Computed values

ordered Cd0.2Zn0.8S (space group Imm2, No. 44)
functional: PET-OMAD-S (machine-learned potential)
polycrystalline shear modulus in the Voigt-Reuss-Hill approximation: 29.91 GPa
E_VRH: 78.80 GPa
Voigt-Reuss-Hill Poisson ratio ν_VRH: 0.317
polycrystalline longitudinal elastic wave velocity vl: 5.046 km s⁻¹
transverse elastic wave velocity in the polycrystal: 2.610 km s⁻¹
Debye temperature from elastic wave velocities: 319.4 K